{"formula": "NbSn3S8", "case": "tantalum-for-niobium substitution (TaNb) in a sheet, on 1 of 4 sublattice sites", "xc": "HSE", "remark": "doubtful: it includes the strain energy of another functional's geometry", "ΔE_sub [eV]": -0.27}
{"formula": "SC16 GaAs", "case": "copper-for-gallium substitution (CuGa), on 1 of 32 sublattice sites", "xc": "GGA-PBEsol", "ΔE_sub [eV]": 0.95}
{"formula": "Cs2SrSn2S4", "sg": "C2/m", "case": "aluminum-for-tin substitution (AlSn), on 1 of 6 sublattice sites", "xc": "GGA-PBEsol", "remark": "doubtful", "ΔE_sub [eV]": -0.47}
{"formula": "Ge7SSe3Te3", "sg": "Cm", "case": "antimony-for-germanium substitution (SbGe) (site 2 of 7), on 1 of 28 sublattice sites", "xc": "HSE", "ΔE_sub [eV]": 0.92}
{"formula": "Pd", "sg": "Fm-3m", "case": "substitutional vanadium, on 1 of 27 sublattice sites", "xc": "r²SCAN+SOC", "ΔE_sub [eV]": -1.77}
{"formula": "FeRhPdZn", "sg": "F-43m", "case": "Al substituting for Fe, 1 in 8", "xc": "SevenNet-0 (machine-learned potential)", "ΔE_sub [eV]": -1.92}
{"formula": "Pt2PdGe", "sg": "Fmmm", "case": "silicon-for-germanium substitution (SiGe), on 1 of 8 sublattice sites", "xc": "GGA-PBEsol", "ΔE_sub [eV]": -0.63}
{"formula": "Sr2RhGa", "sg": "R3m", "case": "lithium-for-gallium substitution (LiGa), on 1 of 7 sublattice sites", "xc": "HSE", "ΔE_sub [eV]": 1.12}
{"formula": "ScPt2Ag", "sg": "I4/mmm", "case": "copper-for-silver substitution (CuAg), on 1 of 8 sublattice sites", "xc": "r²SCAN+SOC", "remark": "doubtful: it includes the strain energy of another functional's geometry", "ΔE_sub [eV]": -0.24}
{"formula": "L12 Pt3Sn", "sg": "Pm-3m", "case": "germanium-for-platinum substitution (GePt), on 1 of 24 sublattice sites", "xc": "GGA-PBEsol", "ΔE_sub [eV]": 1.43}
{"formula": "SnSb2Te4", "sg": "R-3m", "case": "palladium-for-antimony substitution (PdSb), on 1 of 8 sublattice sites", "xc": "HSE", "remark": "doubtful: it includes the strain energy of another functional's geometry", "ΔE_sub [eV]": 0.38}
{"formula": "chalcopyrite AgInSe2", "case": "mercury-for-indium substitution (HgIn), on 1 of 10 sublattice sites", "xc": "LAK", "remark": "doubtful: it includes the strain energy of another functional's geometry", "ΔE_sub [eV]": 2.56}
{"formula": "CsLi2BiBr6", "sg": "R-3", "case": "Ni substituting for Li, 1 in 6", "xc": "HSE", "remark": "doubtful: it includes the strain energy of another functional's geometry", "ΔE_sub [eV]": 2.70}
{"formula": "YHfGe", "sg": "P4/nmm", "case": "titanium-for-hafnium substitution (TiHf), on 1 of 8 sublattice sites", "xc": "HSE", "ΔE_sub [eV]": -0.07}
{"formula": "La3YIn4", "sg": "P4/mmm", "case": "Zn substituting for In (8-fold site), 1 in 16", "xc": "r²SCAN", "ΔE_sub [eV]": 0.63}
{"formula": "Y5InGa2", "sg": "Fmmm", "case": "thallium-for-indium substitution (TlIn), on 1 of 4 sublattice sites", "xc": "GGA-PBEsol", "ΔE_sub [eV]": 0.09}
{"formula": "HfAu5Zn4", "sg": "P4/mmm", "case": "gallium-for-zinc substitution (GaZn) (site 1 of 2), on 1 of 16 sublattice sites", "xc": "MACE-MPA-0 (machine-learned potential)", "ΔE_sub [eV]": 0.20}
{"formula": "Ag2O3", "sg": "Fdd2", "case": "lead-for-silver substitution (PbAg), on 1 of 12 sublattice sites", "xc": "r²SCAN", "ΔE_sub [eV]": -2.41}
{"formula": "auricupride (AuCu3)", "case": "lutetium-for-gold substitution (LuAu), on 1 of 8 sublattice sites", "xc": "HSE", "remark": "doubtful", "ΔE_sub [eV]": 0.10}
{"formula": "orthorhombic Ba2SiO4", "case": "magnesium-for-barium substitution (MgBa) (20-fold site), on 1 of 8 sublattice sites", "xc": "r²SCAN", "ΔE_sub [eV]": 2.37}
{"formula": "HfCo2NiSi5", "sg": "P3m1", "case": "tin-for-silicon substitution (SnSi) (site 5 of 5), on 1 of 20 sublattice sites", "xc": "AM05", "remark": "doubtful: it includes the strain energy of another functional's geometry", "ΔE_sub [eV]": 1.12}
{"formula": "Zr2SnSiTe2", "sg": "P-4m2", "case": "tantalum-for-zirconium substitution (TaZr), on 1 of 8 sublattice sites", "xc": "SCAN", "remark": "doubtful: it includes the strain energy of another functional's geometry", "ΔE_sub [eV]": 2.50}
{"formula": "Zr2S3Te", "sg": "C2/m", "case": "bromine-for-sulfur substitution (BrS) (site 2 of 3), on 1 of 18 sublattice sites", "xc": "HSE06+D3(BJ)", "remark": "doubtful: it includes the strain energy of another functional's geometry", "ΔE_sub [eV]": 0.28}
{"formula": "Ta2AuAl", "sg": "Immm", "case": "copper-for-gold substitution (CuAu), on 1 of 9 sublattice sites", "xc": "HSE", "remark": "doubtful: it includes the strain energy of another functional's geometry", "ΔE_sub [eV]": 0.81}
{"formula": "Ti3Mn8Ga", "sg": "P3m1", "case": "magnesium-for-titanium substitution (MgTi) (next to 12 Mn and 4 Ti), on 1 of 9 sublattice sites", "xc": "r²SCAN", "ΔE_sub [eV]": 1.48}
{"formula": "Mg3WPt12", "sg": "P4/mmm", "case": "Sn substituting for Mg (site 1 of 2), 1 in 6", "xc": "HSE", "remark": "doubtful", "ΔE_sub [eV]": 0.33}
{"formula": "MgZr4Se8", "sg": "C2/m", "case": "sulfur-for-selenium substitution (SSe) (site 1 of 3), on 1 of 16 sublattice sites", "xc": "PET-OMAD-S (machine-learned potential)", "ΔE_sub [eV]": -0.41}
{"formula": "Ca2NiSn2", "sg": "C2/m", "case": "aluminum-for-tin substitution (AlSn) (9-fold site), on 1 of 12 sublattice sites", "xc": "vdW-DF-cx", "remark": "doubtful: it includes the strain energy of another functional's geometry", "ΔE_sub [eV]": 0.98}
{"formula": "Y3Co3In", "sg": "Cmcm", "case": "gallium-for-indium substitution (GaIn), on 1 of 6 sublattice sites", "xc": "r²SCAN", "ΔE_sub [eV]": -0.41}
{"formula": "Zr6B2CS3", "sg": "P-1", "case": "Se substituting for S (site 1 of 2), 1 in 9", "xc": "r²SCAN", "ΔE_sub [eV]": 0.77}
{"formula": "MgCd2HgSe4", "sg": "I-42m", "case": "silver-for-magnesium substitution (AgMg), on 1 of 4 sublattice sites", "xc": "GGA-PBEsol", "ΔE_sub [eV]": 2.88}
{"formula": "Ga2PAs", "sg": "P1", "case": "aluminum-for-gallium substitution (AlGa) (site 3 of 4), biaxially strained by +2% in the (010) plane ({110} in cubic notation), substituted fraction 1/16", "xc": "LDA", "remark": "doubtful: it includes the strain energy of another functional's geometry", "ΔE_sub [eV]": -0.37}